Compound, Case, Method, Remark, Result
reaction HF* → F* + H* on Mo/Si-terminated tetragonal MoSi2(110), -, rev-vdW-DF2, not checked against measurements, "reaction energy relative to isolated adsorbed species, without coadsorbate interactions -0.93 eV"
"hydrogen abstraction from HCOOH* by acac*, yielding HCOO* and Hacac*, on Mo(110)", "Hacac: acetylacetone (enol), acac: acetylacetonate", optB88-vdW//rev-vdW-DF2, not checked against measurements, "reaction energy relative to isolated adsorbed species, without coadsorbate interactions 0.25 eV"
reaction Ru(cymene)(chd)* → Ru(chd)* + cymene* on Ru(10-15), "chd: 1,3-cyclohexadiene, cymene: p-cymene", r2SCAN+rVV10//rev-vdW-DF2, this method puts whole depositions too far uphill, "reaction energy relative to isolated adsorbed species, without coadsorbate interactions -0.72 eV"
"Si(100)-(2×1), with one Cl on each dimer atom", "reaction HfCl4 → HfCl3* + Cl* (opening one of the surface's Si-Si bonds), 1.18 nm² cell", ωB97M-V//r2SCAN+rVV10, not checked against measurements, adsorbed-product state energy with respect to the isolated reactants 1.60 eV
clean W(110), "reaction Hf(NMe2)4 → C8H23HfN4* + H* (by C-H scission; Hf(NMe2)4 = tetrakis(dimethylamido)hafnium) at a full inhibitor layer of trimethoxy(phenyl)silane (bound by SiPh(OMe)3 → SiC9H13O3* + ½ H2; 1.3 per nm²), slab cell with a surface area of 1.48 nm²", optB88-vdW//r2SCAN+rVV10, not checked against measurements; other bonds change too, adsorbed-product state energy with respect to the isolated reactants -1.54 eV
fluorinated α-Al2O3 (0001) surface with an F coverage of 15.3 nm⁻², "ligand transfer F* + Al(CH3)3 → CH3* + AlF(CH3)2, which hands CH3 to a top Al atom (originally bonded to 3 O and 3 F), A = 1.37 nm² per surface cell", r2SCAN+rVV10, not checked against measurements; a surface atom is also pulled from its site, "reaction energy to the adsorbed products, referenced to the separated reactants, excluding desorption 0.35 eV"
surface reaction NH3_ads → NH2_ads + H_ads on single-crystal Cu(111), -, r2SCAN+rVV10//rev-vdW-DF2, not checked against measurements, "reaction energy relative to isolated adsorbed species, without coadsorbate interactions 0.36 eV"
the reaction CHOH* → CH* + OH* on Al/Sc-terminated Al3Sc(111), -, RPBE//rev-vdW-DF2, not checked against measurements, "reaction energy relative to isolated adsorbed species, without coadsorbate interactions -1.16 eV"